PBE+D3(BJ) run on Na2Li2AgCl3Br2 (Imm2) (remark: doubtful: it includes the strain energy of another functional's geometry) finished: formation energy per atom = -1.57 eV/atom
optB88-vdW run on WSnTe4 (Imma) finished: formation energy per atom = -0.01 eV/atom
DFT (r2SCAN) run on Sc4AlRu3 (Im-3m) finished: formation energy per atom = -0.58 eV/atom
DFT-PBEsol run on NbW2ZrSi4 (Pm) finished: formation energy per atom = -0.42 eV/atom
DFT (r2SCAN) run on LaAlFe2O6 (R32) (remark: doubtful: it includes the strain energy of another functional's geometry) finished: formation energy per atom = -2.33 eV/atom
PBE+D3(BJ) run on alpha-V2O5 (Pmmn), sheet, 1 layer finished: formation energy per atom = -2.17 eV/atom
DFT-PBE run on Hf3Ti3NiAl2 (Amm2) (remark: doubtful: it includes the strain energy of another functional's geometry) finished: formation energy per atom = -0.28 eV/atom
optB88-vdW run on ordered Mg0.375Hg0.125Zn0.5S (R3m) (remark: doubtful: it includes the strain energy of another functional's geometry) finished: formation energy per atom = -1.08 eV/atom
SevenNet-l3i5 (machine-learned potential) run on ordered SrZr0.5Ti0.5O3 (Pmm2) finished: formation energy per atom = -3.16 eV/atom
DFT-PBEsol run on ScGaO3 (R3c) finished: formation energy per atom = -2.76 eV/atom
PBE+D3(BJ) run on ordered Hf0.5Zr0.5Se3 (Pm) finished: formation energy per atom = -1.06 eV/atom
RPBE run on ScGeSbTe4 (R3m) (remark: doubtful: it includes the strain energy of another functional's geometry) finished: formation energy per atom = -0.27 eV/atom
RPBE run on Fe9In2GeC3 (P-3m1) (remark: doubtful: it includes the strain energy of another functional's geometry) finished: formation energy per atom = 0.14 eV/atom
DFT-PBE run on ordered Ba0.5Ca0.5Ga4 (Cmmm) finished: formation energy per atom = -0.39 eV/atom
PET-MAD-S 1.6 (machine-learned potential) run on Cs2Sn2Cl3Br3 (Amm2) finished: formation energy per atom = -1.57 eV/atom
PET-OMat-S+D3(BJ) (machine-learned potential) run on ordered MgSn0.5Si0.25Ge0.25N2 (P1) finished: formation energy per atom = -0.73 eV/atom
RPBE run on rutile hafnium dioxide (P4_2/mnm) (remark: doubtful: it includes the strain energy of another functional's geometry) finished: formation energy per atom = -3.36 eV/atom; vs experiment: HfO2 (phase not stated): formation enthalpy = -1113.7 kJ/mol
DFT (r2SCAN) run on Zr6GaTe2 (P-62m) finished: formation energy per atom = -0.70 eV/atom
SCAN run on ordered PbSe0.25Te0.75 (P4/mmm) finished: formation energy per atom = -0.44 eV/atom
MACE-MPA-0+D3(BJ) (machine-learned potential) run on B20 cobalt monosilicide finished: formation energy per atom = -0.75 eV/atom; vs experiment: formation enthalpy = -24 kcal/mol (FeSi type)
PET-OMat-S (machine-learned potential) run on ordered Cd0.5Hg0.5S0.5Te0.5 (R3m) finished: formation energy per atom = -0.28 eV/atom
DFT (LDA) run on Ge2PBr (Pmn2_1) (remark: doubtful: it includes the strain energy of another functional's geometry) finished: formation energy per atom = -0.28 eV/atom
DFT-PBEsol run on TiVO4 (P-42_1m) finished: formation energy per atom = -2.75 eV/atom
PBE+D3(BJ) run on ordered In0.5Ga0.5P0.5Sb0.5 (R3m) (remark: doubtful: it includes the strain energy of another functional's geometry) finished: formation energy per atom = -0.04 eV/atom
DFT-PBEsol run on TaSTe (I-4m2) finished: formation energy per atom = -0.70 eV/atom
DFT-PBE run on ordered Hf0.5Zr0.5N (P4/mmm) finished: formation energy per atom = -1.76 eV/atom
DFT (LDA) run on CsRbSnBrCl5 (Imm2) finished: formation energy per atom = -1.71 eV/atom
PET-OMAD-S (machine-learned potential) run on GeSi2N4 (R3m) finished: formation energy per atom = -0.83 eV/atom
PET-OMat-S (machine-learned potential) run on ordered Hf2ZrAl0.25Ga0.75 (Fmm2) finished: formation energy per atom = -0.15 eV/atom
SevenNet-0 (machine-learned potential) run on Li2CuTeS3I (Cm) finished: formation energy per atom = -0.62 eV/atom
DFT-PBEsol run on MgCd4HgS6 (Cm) finished: formation energy per atom = -0.68 eV/atom
DFT (LDA) run on chromium thiophosphate (C2/m), isolated sheet, 1 monolayer (remark: doubtful: it includes the strain energy of another functional's geometry) finished: formation energy per atom = -0.51 eV/atom